DFT results

Q: What does r2SCAN give for hexagonal YSeF (P6₃mc)?
A: The lowest optical phonon at the zone centre (negative if imaginary) is 46.64 cm⁻¹, the mean electronic relative permittivity is 4.695, the long-wavelength refractive index (mean over directions) is 2.167 and the birefringence (extraordinary less ordinary index) is 0.080.